crystal	symmetry	method	remark	ΔE_mix vs. Cm In2AlN2P and Cm In2AlN2As [meV per atom]
Al2In4N4AsP	Cm, monoclinic	HSE06	doubtful: it includes the strain energy of another functional's geometry	2.664